At the LAK level, a C vacancy in a stack of amorphous HfO2 between Ti3AlC(001) electrodes (2.0 Å inside the electrode from interface 1, at a site bonded to 6 Ti, 7.2×10¹³ per cm²) (remark: one site in one model; only its sign was checked against measurements) shows an electron barrier shift (positive for an increase in effective work function) of 0.00 eV.
According to GGA-PBEsol, Gd-doped tetragonal (P42/nmc) HfO2 with Gd on 6.25% of cation sites and compensating vacancies on 1.56% of O sites (in-plane cell vectors of the polar phase's (001) plane scaled by +2% biaxial strain, own orientation of lowest energy, one special quasi-random Hf30Gd2O63 cell) (remark: the same calculation in r2SCAN+rVV10 missed its lab check; the tetragonal cell is distorted, and is tetragonal only on average) has a direction-averaged clamped-strain static permittivity of 27.2, a strain-clamped static relative permittivity normal to the film, fourfold axis perpendicular to the film normal of 27.9, a lowest principal static κ at fixed strain of 18.0, an intermediate principal clamped static permittivity ε^S of 27.6 and a highest principal static relative permittivity at constant strain of 36.0.
According to rev-vdW-DF2, Ru(C2H5)(CO)/Ru(0001) (remark: some starts fell apart, so it may be short-lived) has an intramolecular C–H bond length of the adsorbed species of 1.16 Å and an intramolecular C–O bond length of the adsorbed species of 1.24 Å.
At the transition-state theory on ωB97M-V//r2SCAN+rVV10 level, the reaction HfCl4 → HfCl3* + Cl* (opening one of the surface's Si-O bonds) on low-cristobalite SiO2(101) carrying 4.9 surface-bound Cl per nm² (cell footprint 1.63 nm², gas pressure set to 10 Pa) (remark: r2SCAN+rVV10 missed its lab check on sticking probabilities; the product can fall back, so it assumes a further step that takes 1 s) shows a log₁₀ of the net reaction rate per surface site (s⁻¹) at 150 °C, side reactions ignored of -30.6, a log₁₀ of the net reaction rate per surface site (s⁻¹) at 250 °C, side reactions ignored of -27.3, a log₁₀ of the net reaction rate per surface site (s⁻¹) at 350 °C, side reactions ignored of -25.0 and a log₁₀ of the net reaction rate per surface site (s⁻¹) at 450 °C, side reactions ignored of -23.3.
At the rev-vdW-DF2 level, WF6 on W(110) with one threefold-hollow O per two surface W atoms in a (2×1) arrangement (molecularly adsorbed at 0.88 per nm²) (remark: not checked against measurements) shows an E_ad (negative values indicate attraction to the surface) of -0.23 eV.
At the HSE06 on r2SCAN+rVV10 geometries level, polar orthorhombic (Pca21) HfO2 with Ce on 6.25% of the cation sites (in-plane cell vectors of the polar phase's (001) plane scaled by +2% biaxial strain, own orientation of lowest energy, one special quasi-random Hf30Ce2O64 cell) (remark: not checked against measurements) shows an energy referenced to the polar Pca21 film of -10.7 meV per formula unit.
At the HSE06 on r2SCAN+rVV10 geometries level, P21/c ZrO2 with 3.12% of the cations replaced by Mg, charge-balanced by O vacancies at 1.56% site concentration (in-plane cell vectors of the polar phase's (001) plane scaled by +1% biaxial strain, own orientation of lowest energy, one special quasi-random Zr31MgO63 cell) (remark: not checked against measurements) shows an energy referenced to the polar Pca21 film of -54.4 meV per formula unit.
At the ωB97M-V//ωB97X-D3(BJ) level, the gas-phase dissociation Ti(MeCp)F3⁺ → TiF3 + MeCp⁺ (remark: not checked against measurements; a ground state's spin is unsure) shows an energy of dissociation at 0 K of 1.99 eV.
According to scalar-relativistic r2SCAN, a two-atom system of uncharged K and Cu in free space (lowest-lying state found, measured from the free-atom dissociation limit) (remark: not checked against measurements) has a pair potential V(r) at r = 1.1 Å of 45.53 eV, a pair potential V(r) at r = 1.2 Å of 28.90 eV, a pair potential V(r) at r = 1.3 Å of 18.16 eV, a pair potential V(r) at r = 1.4 Å of 11.31 eV, a pair potential V(r) at r = 1.5 Å of 6.964 eV and a pair potential V(r) at r = 1.6 Å of 4.193 eV.
According to r2SCAN-D4//ωB97X-D3(BJ), the gas-phase dissociative ionization e⁻ + MgH(OMe) → MgH⁺ + OCH3 + 2 e⁻ (remark: not checked against measurements) has a reaction threshold energy from thermochemistry at 0 K of 10.96 eV.
According to HSE06 on r2SCAN geometries, a Ga atom (bonded to 4 O; 2.45 Å from the defect) at interstitial H (charge -1; as a hydroxyl; nearest metals Ga at 2.4 Å, Ga at 2.5 Å, In at 2.6 Å, Zn at 3.0 Å and In at 3.1 Å) in In-Ga-Zn oxide (amorphous, 5:1:3 metal atomic ratio) (remark: such values missed their lab check; a learned potential made the glass; it may ionize in a larger cell; metals trap two of the electrons, and in HSE06 such forms are almost never as stable as charge +1; includes a lasting rearrangement of the glass; the sign means little, as η is near 1) has a C_Q(⁷¹Ga) of -17.2 MHz.
According to r2SCAN meta-GGA, Al3Ir [P6_3/mmc, No. 194] (remark: not checked against measurements; the lattice has imaginary phonons at 295 K in one or more functionals) has a ρλ along the a axis at constant λ of 34.6 ×10⁻¹⁶ Ω m², a resistivity–mean free path product for transport along c, constant-λ approximation of 19.7 ×10⁻¹⁶ Ω m² and a direction-averaged ρ₀λ product (constant mean free path approximation) of 27.6 ×10⁻¹⁶ Ω m².
According to rev-vdW-DF2, Br in place of one Cu atom 4.1 Å below the Cu(111) surface has a z(Br) − z(top atoms of clean surface) of -4.11 Å, a displacement Δr of Br from its nominal lattice site of 0.03 Å, a shortest Br–Cu distance of 2.61 Å, a partial charge on Br from Bader analysis of -0.38 e and a greatest distance moved by a host atom of 0.19 Å.
According to a collision-limit estimate on ωB97M-V//PBE0-D3(BJ), the gas-phase reaction Ga(OH)2 → Ga(OH) + OH (remark: not checked against measurements) has a log10 of an upper bound on the high-pressure rate constant in s⁻¹ at 200 °C of -5.2, a log10 of an upper bound on the high-pressure rate constant in s⁻¹ at 300 °C of -1.4 and a log10 of an upper bound on the high-pressure rate constant in s⁻¹ at 400 °C of 1.4.
According to HISS, an O vacancy with added 2 H near the interface of amorphous Al2O3 on amorphous InGaZnO4 (2.0 Å into the amorphous Al2O3 from interface 2) (remark: one site in one model; shallow levels aren't counted; the passivant doesn't stay bonded at the defect; includes a wider rearrangement of the stack; its depth differs with its charge) has a q(E_F = E_VBM), a-InGaZnO4 of 4 e and a stable charge state at the CBM of amorphous InGaZnO4 of 2 e.
According to harmonic transition-state theory on RPBE//rev-vdW-DF2, the elementary step CH2CC* + * → CHCC* + H* on Mo(110) has a log10 of the forward rate coefficient in s⁻¹ at 200 °C of 6.4, a log10 of the forward rate coefficient in s⁻¹ at 300 °C of 7.5, a log10 of the forward rate coefficient in s⁻¹ at 400 °C of 8.3 and a log10 k_b (s⁻¹ per site, unit coverages) at 300 °C of 4.7.
At the r2SCAN meta-GGA level, an O atom (bonded to 3 In; 3.14 Å from the defect) at an O vacancy holding one H (charge -1; as H on metal; the missing O was bonded to 3 In and 1 Zn; nearest metals Ga at 1.6 Å, In at 1.7 Å, In at 2.4 Å, Zn at 3.0 Å and In at 3.6 Å) in In-Ga-Zn oxide (amorphous, 2:1:1 metal atomic ratio) (remark: not checked against measurements; a learned potential made the glass; metals trap two of the electrons, and in HSE06 such forms are almost never as stable as charge +1; without the cell's charged background, about 0.2 eV higher per unit of positive charge; with the core hole its sign may differ) shows an initial-state ΔBE(O 1s) vs. the O mean in the defect-free film of -0.41 eV and an O 1s binding energy shift in the initial-state approximation, relative to the same atom without the defect of -0.08 eV.
According to ωB97M-V/C-PCM//B3LYP-D4, the reaction HF + SiF(OH)2(OSiF3) → SiF4 + SiF(OH)3 in aqueous solution (1 M in pure H2O, no dissociation, no explicit solvent waters) (remark: checked against only a few measurements) has a change in Gibbs energy on reaction at 25 °C of -12.6 kJ mol⁻¹.
According to r2SCAN ΔSCF, Se on Si's site next to Sn on Si's site in diamond cubic Si [Fd-3m] (charge 0, atom: Si with 3 Si at 2.32 to 2.34 Å and 1 Se at 2.53 Å, 2.5 Å from the defect) (remark: such values missed their lab check; one k-point can split like atoms by about 0.3 eV; the frozen core may make Si's shifts 10 to 20% too large; less sure, as charge may have moved towards the hole) has a Si 2p core-level shift (CLS) referenced to the ideal bulk crystal of -0.06 eV and a final-state relaxation contribution to the Si 2p BE shift from the perfect-lattice value of -0.50 eV.
According to DLPNO-CCSD(T)/CBS//B3LYP-D4 plus ωB97M-V/SMD solvation, the aqueous cleavage of the Si-H bond of Si(SiH3)(OH)2-H (a cluster model of silicon) by HF2⁻ (3 further explicit waters, etchant at 1 mol/L, associative path) (remark: this method missed its lab check) has a Gibbs free energy barrier at 25 °C (largest rise from the reactants or any preceding minimum) of 55.5 kJ mol⁻¹ and a per-bond log10 TST rate (rate in s⁻¹) for 1 M etchant at T = 25 °C of 3.1.
At the r2SCAN-D4//PBE0-D3(BJ) level, gaseous [Mo(NH2)5]2 (remark: a ground state's spin is unsure) shows a S–T gap (positive when the singlet is lower) of 0.5 kJ mol⁻¹.
At the LC-ωPBE-D3(BJ)/SMD//B3LYP-D4 level, the aqueous cleavage of the Si-Si bond of SiH(OH)-SiH2 in the ring SiH(OH)(SiH2)3 (a cluster model of amorphous silicon) by F⁻ (3 added explicit waters, c(etchant) = 1 mol/L, along the associative path) (remark: this method missed its lab check; the change with temperature is unreliable) shows a per-bond log10 TST rate (rate in s⁻¹) for 1 M etchant at T = 80 °C of 4.7.
At the transition-state theory on r2SCAN+rVV10 level, the reaction Si-Si + NH3 → Si-NH2 + H-Si of one molecule with one Si-Si bond in hydrogenated amorphous silicon, with 10% H (modelled as H12Si108) (at one 2.49 Å bond picked for a low transition state, with the attacked Si bonded to 4 Si, and the leaving Si to 4 Si at angles of 82°, 111° and 132° to the bond) (remark: not checked against measurements; a learned potential made the glass; the highest of 2 saddles; no tunnelling or back reaction) shows a pre-exponential factor including the ZPE term at 25 °C (log10 of the value in s⁻¹) of 14.9, a log10 of the first-order rate constant in s⁻¹ at 400 °C for a molecule adjacent to the bond of 9.4, a pre-exponential factor including the ZPE term at 400 °C (log10 of the value in s⁻¹) of 13.3, a log10 of the first-order rate constant in s⁻¹ at 900 °C for a molecule adjacent to the bond of 10.5 and a pre-exponential factor including the ZPE term at 900 °C (log10 of the value in s⁻¹) of 12.8.
According to r2SCAN + Boltzmann transport with a constant relaxation time, δ-gallium [R-3m, No. 166] (r2SCAN-optimized geometry) (remark: this method missed its lab check on Hall coefficients for a constant mean free path; the mean Hall coefficient's sign depends on the scattering that is assumed) has an ordinary Hall coefficient R_0 at 295 K in a weak field parallel to a (negative for electron-like carriers) of 0.348 ×10⁻¹⁰ m³/C, an ordinary part of the weak-field Hall coefficient at 295 K for H//c (R_H < 0 if electron-like) of 1.72 ×10⁻¹⁰ m³/C and an orientationally averaged weak-field ordinary Hall coefficient at 295 K of 0.806 ×10⁻¹⁰ m³/C.
At the PBE0-D3(BJ) level, the gas-phase reaction MoO2(tBu-amd)2 + H2 → MoO2H(tBu-amd) + HtBu-amd (tBu-amd: N,N'-di-tert-butylacetamidinato) (remark: not checked against measurements) shows an enthalpy of reaction at 298 K of 22.5 kJ mol⁻¹ and an entropy of reaction at 298 K and 1 bar of 116 J/(mol K).
At the GGA-PBEsol level, off-center substitutional N at the Al site in Al3Ru2 [I4/mmm, No. 139] (crystallographic Al site with multiplicity 4 and Wyckoff letter e) (remark: not checked against measurements) shows a relative formation energy of N (most stable site = 0) under extreme Ru-rich conditions, at which a native defect forms at no energy cost of 0.70 eV, a relative formation energy of N (most stable site = 0) under extreme Al-rich conditions, at which a native defect forms at no energy cost of 2.16 eV and a defect formation energy relative to the lowest-energy N site, with chemical potentials halfway between their extremes of 1.43 eV.
According to r2SCAN+rVV10, the removal of one surface atom as GeF(g) on HF/Ge(100) at a coverage of 3.1 HF per nm², starting from the clean p(2×2) buckled-dimer surface (1.28 nm² supercell) (remark: not checked against measurements; an upper bound) has an E_rem, lowest value among the sites found, any ligands sourced from the surface of 4.97 eV.
According to r2SCAN+rVV10, the reaction C5H13O2Si* + H2O → C5H14O3Si + H* at a full inhibitor layer of trimethoxy(propyl)silane (bound by Si(nPr)(OMe)3 + H* → SiC5H13O2* + CH4O; 2.0 per nm²) on a-TiO2 with an OH site density of 4.1 sites/nm² (surface cell area 1.46 nm²) (remark: this method missed its lab check on layers' densities and losses; one patch of a glass that a learned potential made; the reference surface relaxed to a lower form) has an activation barrier relative to the adsorbed state of 1.70 eV, a transition-state energy referenced to the reactants at infinite separation of 0.78 eV, a reaction energy to the adsorbed products, relative to the separated reactants of 0.10 eV, an energy of the separated products relative to the separated reactants of 1.17 eV and a product desorption energy of 1.07 eV.
At the r2SCAN meta-GGA level, the 54 Zn atoms in amorphous In-Zn oxide (In:Zn = 1:3) (defect-free, quenched sample 2) (remark: not checked against measurements; a learned potential made the glass) shows an average initial-state Zn 1s binding energy shift of the 38 atoms coordinated by 4 O, relative to the average over all Zn atoms of 0.03 eV and an average initial-state Zn 1s binding energy shift of the 15 atoms coordinated by 5 O, relative to the average over all Zn atoms of -0.11 eV.
At the RPBE on r2SCAN+rVV10 geometries level, W adatom on free-standing O-doped 1H-MoSe2 monolayer (one upper-face Se replaced by O) (remark: the same calculation in r2SCAN+rVV10 missed its lab check; a lower state that displaces an atom of the sheet isn't counted) shows a maximum binding energy over all sites, relative to the free atom (positive = bound) of 3.44 eV and an energy at the most stable site relative to an adatom on the pristine sheet of -2.47 eV.
According to transition-state theory on r2SCAN+rVV10, butyltrihydroxysilane adsorbed on a-HfO2 with an OH site density of 6.7 sites/nm² (surface cell area 1.19 nm²) (remark: not checked against measurements; one patch of a glass that a learned potential made) has an Arrhenius activation energy of molecular desorption at 250 °C of 1.88 eV, a log10 of the frequency factor for molecular desorption in s⁻¹ at 250 °C of 20.5, a 150 °C rate constant for desorption as the intact molecule, as log10(k/s⁻¹) of -1.9, a 250 °C rate constant for desorption as the intact molecule, as log10(k/s⁻¹) of 2.4, a 350 °C rate constant for desorption as the intact molecule, as log10(k/s⁻¹) of 5.3 and a 450 °C rate constant for desorption as the intact molecule, as log10(k/s⁻¹) of 7.4.
According to PBEsol on r2SCAN geometries, an extra Rh atom in amorphous Ta2N (relaxed from the largest voids, mean over sites) (remark: not checked against measurements; a learned potential made the glass) has a dissolution energy relative to bulk Rh of -0.81 eV.